DFT results

rMS-RPBEl gives HfZrTi$_{2}$As$_{2}$ in I4mm (under 10 GPa) a density of states within about 0.2 eV of the Fermi level of 0.456 states/eV per atom.
MACE-MPA-0 (machine-learned potential) predicts that BaHfP$_{2}$O$_{8}$ in P$\bar{3}$m1 has a lowest optical phonon at the zone centre (negative if imaginary) of -39.53 cm⁻¹.
PET-MAD-S 1.6 (machine-learned potential) gives In$_{4}$Al$_{2}$N$_{5}$Sb in P3m1 a shear modulus (Hill average) of 37.11 GPa, a Young's modulus (Hill average) of 100.7 GPa, an elastic constant C11 of 168.0 GPa, an elastic constant C12 of 93.35 GPa, an elastic constant C13 of 80.75 GPa and an elastic constant C33 of 209.7 GPa.
r2SCAN+SOC predicts that L12 Fe3Pt in Pm-3m (-3% biaxial strain in the (111) plane) has a magnetic moment of 2.30 μB/atom. In the lab, unstrained Fe3Pt (Cu3Au (L1_2) type, ordered, Pm-3m) shows a saturation moment per atom of 2.2 μB (extrapolated to 0 K, magnetization).
r2SCAN predicts that Lu3BiO3 in C2/m has a formation energy of -2.98 eV/atom.
PET-OMAD-S (machine-learned potential) predicts that SrZn$_{2}$SnGe in I4mm has a volume of 21.9 Å³/atom.
r2SCAN predicts that Sr2AgAuCu2Si4 in C222 (remark: without LO-TO splitting) has a highest zone-center phonon of 370 cm-1.
WC gives Cr$_{2}$AlB$_{2}$ MAB phase a density of states within about 0.4 eV of the Fermi level of 0.561 states/eV per atom.
HSE12s gives RbK2NaBr4 in P2/m a computed band gap of 5.38 eV.
PBEsol gives Ta$_{2}$O$_{5}$ in Pmmn (+3% equibiaxial strain in (001)) a mean electronic relative permittivity of 5.457 and a long-wavelength refractive index (mean over directions) of 2.336. Experimentally, unstrained Ta2O5 (phase not stated) has an electronic permittivity of 4.84 (refractive index squared) and a refractive index of 2.28 (at 400 nm).
LDA gives InGaPSb in Cc a computed band gap of 0.30 eV.
PBEsol predicts that HfSeH$_{2}$ in Pmn2$_{1}$ (under uniaxial strain of +2% in the [100] direction) (remark: doubtful: the gap is so narrow that the bands may be crossed or inverted) has a computed smallest direct gap of 0.330 eV.